Simulation summary

When HfTiN2 (P-6m2) (-1% biaxial strain in the (11-20) plane) is calculated with MACE-MPA-0 (machine-learned potential), the volume is 10.5 Å³ per atom. When Ba2HfPbO6 (I4/m) is calculated with PBEsol, the ⟨ε_∞⟩ is 5.272, the direction-averaged n(0) is 2.296, the extraordinary minus ordinary refractive index is 0.023 and the softest optical mode frequency at q = 0 (negative if unstable) is 21.20 1/cm.